Simulation summary

At the r²SCAN+rVV10 with HSE06 band edges level, a tetragonal TiAl3 (001)/tetragonal BaTiO3 (110) stack (remark: this method failed a lab check: a barrier's change between two metals on one substrate) shows an n-type Schottky barrier of 0.05 eV and a p-type Schottky barrier of 3.23 eV.
At the r²SCAN with HSE06 band edges level, the HfRu/AlN (000-1) metal-semiconductor junction (remark: this method failed its lab check) shows an n-type Schottky barrier of 2.44 eV and a p-type Schottky barrier of 3.16 eV.
At the r²SCAN+rVV10 with HSE06 band edges level, a cubic LaPd3 (100)/kesterite Cu2ZnGeTe4 (001) stack (remark: this method failed a lab check: a barrier's change between two metals on one substrate) shows an n-type Schottky barrier of 0.05 eV and a p-type Schottky barrier of 0.34 eV.
According to r²SCAN+rVV10 with HSE06 band edges, an orthorhombic Pd3B (001)/zinc-blende ZnTe (110) stack (remark: this method failed a lab check: a barrier's change between two metals on one substrate) has an n-type Schottky barrier of 1.22 eV and a p-type Schottky barrier of 0.81 eV.
According to r²SCAN with HSE06 band edges, YIn on AlGaN2(10-10) (remark: this method failed its lab check) has an n-type Schottky barrier of 2.16 eV and a p-type Schottky barrier of 2.02 eV.
According to r²SCAN with HSE06 band edges, the Ni2Si/Si (111) metal-semiconductor junction, with segregated Se (remark: this method failed its lab check) has an n-type Schottky barrier of 0.39 eV and a p-type Schottky barrier of 0.73 eV.
At the r²SCAN+rVV10 with HSE06 band edges level, Bi (0001) on CaO (001) (rock salt structure) shows an n-type Schottky barrier of 3.82 eV.
At the r²SCAN with HSE06 band edges level, the Ni3Al/α-Ga2O3 (0001) metal-semiconductor junction (remark: this method failed its lab check) shows an n-type Schottky barrier of 0.24 eV and a p-type Schottky barrier of 4.39 eV.
According to r²SCAN+rVV10 with HSE06 band edges, Pd(111) on BeO(11−20) (wurtzite structure) has an n-type Schottky barrier of 5.62 eV.
At the r²SCAN+rVV10 with HSE06 band edges level, an orthorhombic PtSi (101)/tetragonal BaS3 (101) stack (remark: this method failed a lab check: a barrier's change between two metals on one substrate) shows an n-type Schottky barrier of 1.73 eV and a p-type Schottky barrier of 0.72 eV.
According to r²SCAN+rVV10 with HSE06 band edges, a tetragonal TiAl3 (112)/rhombohedral RbLuSe2 (10-14) stack (remark: this method failed a lab check: a barrier's change between two metals on one substrate) has an n-type Schottky barrier of 0.89 eV and a p-type Schottky barrier of 1.76 eV.
At the r²SCAN with HSE06 band edges level, the HfSi2/H-terminated diamond (100) metal-semiconductor junction (remark: this method failed its lab check) shows an n-type Schottky barrier of 4.97 eV and a p-type Schottky barrier of 0.32 eV.
According to r²SCAN+rVV10 with HSE06 band edges, a cubic LaSb (100)/cubic CaF2 (111) stack (remark: this method failed a lab check: a barrier's change between two metals on one substrate) has an n-type Schottky barrier of 2.88 eV and a p-type Schottky barrier of 6.62 eV.
At the r²SCAN+rVV10 with HSE06 band edges level, Pd (001) on LaInO3 (100) (orthorhombic perovskite structure) shows an n-type Schottky barrier of 1.92 eV.
At the r²SCAN with HSE06 band edges level, the C49-TiSi2/Si (110) metal-semiconductor junction, with segregated Sn (remark: this method failed its lab check) shows an n-type Schottky barrier of 0.30 eV and a p-type Schottky barrier of 0.81 eV.
At the r²SCAN with HSE06 band edges level, the Ti2Ga3/β-Ga2O3 (100) metal-semiconductor junction (remark: this method failed its lab check) shows an n-type Schottky barrier of 0.18 eV and a p-type Schottky barrier of 4.00 eV.
At the r²SCAN+rVV10 with HSE06 band edges level, GaTe monolayer contacted by Pt3Sn (111) (remark: this method failed a lab check: a barrier's change between two contacts, against spectra) shows an n-type Schottky barrier of 0.767 eV and a p-type Schottky barrier of 1.356 eV.
At the r²SCAN with HSE06 band edges level, the NiGa/c-BN (110) metal-semiconductor junction (remark: this method failed its lab check) shows an n-type Schottky barrier of 2.50 eV and a p-type Schottky barrier of 3.28 eV.
According to r²SCAN+rVV10 with HSE06 band edges, I41md NbP(001) on F-43m LiZnN(110) (remark: this method failed a lab check: a barrier's change between two metals on one substrate) has an n-type Schottky barrier of 0.09 eV and a p-type Schottky barrier of 1.80 eV.
According to r²SCAN with HSE06 band edges, the Ti4P3/AlN (000-1) metal-semiconductor junction (remark: this method failed its lab check) has an n-type Schottky barrier of 1.89 eV and a p-type Schottky barrier of 3.72 eV.
According to r²SCAN+rVV10 with HSE06 band edges, Ag (001) on ZnO (11−20) (wurtzite structure) has an n-type Schottky barrier of 0.17 eV. When Ag on ZnO is measured, the Schottky barrier for electrons is 0.92 eV ((11-20) face, 298 K, n-type, MOCVD epitaxial film, C-V).
According to r²SCAN with HSE06 band edges, the Au2Bi/ZnO (0001) metal-semiconductor junction (remark: this method failed its lab check) has an n-type Schottky barrier of 0.19 eV and a p-type Schottky barrier of 2.31 eV.
At the r²SCAN+rVV10 with HSE06 band edges level, Fm-3m LaS(100) on Pnma GeSe(100) (remark: this method failed a lab check: a barrier's change between two metals on one substrate) shows an n-type Schottky barrier of 0.03 eV and a p-type Schottky barrier of 1.30 eV.
According to r²SCAN with HSE06 band edges, the NbN/ZnO (10-10) metal-semiconductor junction (remark: this method failed its lab check) has an n-type Schottky barrier of 0.08 eV and a p-type Schottky barrier of 2.42 eV.